{"compound": "regular germanium-germanium bond near the interface of GeO2 on Ge(001)", "system": "1.1 Å into the Ge from interface 1, total charge 0, reaction: Ge-Ge + H2 → Ge-H + H-Ge", "method": "hybrid DFT (HSE06)", "remark": "one path at one site in one model; not checked against measurements", "reverse barrier [eV]": 1.63}
{"compound": "Si(001)/SiO2 interface, model 2", "system": "Si dangling bond (backed by three Si, a model of the Pb1 centre) near the interface, 1.1 Å into the Si from interface 2, total charge 0, reaction: Si-H → H in one of that atom's back bonds", "method": "DFT (r2SCAN)", "remark": "one path at one site in one model; the bonds that change differ from those named; an end point may not be fully relaxed; more than one step, with one saddle converged; the path dips below its end; the same calculation in HSE06 missed its lab check", "reverse barrier [eV]": 0.41}